First-principles data

We ran rev-vdW-DF2//r²SCAN+rVV10 on the reaction C5H13O2Si* + H2O → C5H14O3Si + H* at a full inhibitor layer of trimethoxy(propyl)silane (bound by Si(nPr)(OMe)3 + H* → SiC5H13O2* + CH4O; 2.8 per nm²) on amorphous SiO2 surface bearing 4.1 OH groups per nm² (1.45 nm² of surface per supercell) (remark: r2SCAN+rVV10 missed its lab check on layers' densities and losses; one patch of a glass that a learned potential made; the slab has a lower form) and found that its surface reaction barrier starting from the adsorbed state is 1.33 eV, its E_TS relative to the separated reactants is 0.95 eV, its ΔE, separated reactants → adsorbed products is 0.24 eV, its ΔE_rxn (separated reactants → separated products) is 0.88 eV and its E_des of the gaseous product is 0.64 eV.

When the etch step (*Si)(*SiH)2SiH + H2O(g) + H2O(g) → (*Si)(*SiH)2Si(OH) + H2(g) + H2O(g) (H2O replacing H, with a second H2O as the proton's relay) on H-Si(110) surface with each top Si atom singly terminated (simulation box with 1.25 nm² in-plane area) is calculated with HSE06-D3(BJ)//r²SCAN+rVV10 with a ωB97M-V cluster correction (remark: r2SCAN+rVV10 missed its lab check on barriers), the E_act (adsorbed reactants → TS) is 1.65 eV, the TS energy relative to isolated reactants is 1.16 eV and the reverse activation barrier with respect to the adsorbed final state is 2.01 eV.